First-principles data

* H-terminated Si(110) (one H per surface Si atom), etch step (*Si)(*SiH)2SiH + CF2(g) → (*SiH)2SiH-CF2-*Si (CF2 inserting into the Si-Si back bond), 1.25 nm² cell: r²SCAN+rVV10 (remark: this method missed its lab check on barriers) ΔE‡ relative to the adsorbed reactants 1.34 eV, E_TS (relative to separated reactants) 1.19 eV, E_a (reverse) 2.49 eV, overall energy barrier (largest rise from any state to a later one) 1.34 eV
* OH-terminated amorphous SiO2 (4.1 OH nm⁻²), etch step (*O)SiF3 + CH3F(g) → *OCH3 + SiF4(g) (CH3F breaking the last Si-O back bond; once the site has reacted with 2 HF), at the Si that starts bonded to F at 1.56, F at 1.57, F at 1.57 and O at 1.60 Å, whose 1.60 Å bond breaks, 1.45 nm² cell: r²SCAN+rVV10 (remark: this method missed its lab check on barriers; one patch of a glass that a learned potential made; one site of one small amorphous model; the surface is metastable, as it has a lower form) ΔE‡ relative to the adsorbed reactants 2.19 eV, E_TS (relative to separated reactants) 1.79 eV, activation energy of the reverse reaction starting from the adsorbed products 2.05 eV, overall energy barrier (largest increase from any state to a subsequent one, including desorption) 2.19 eV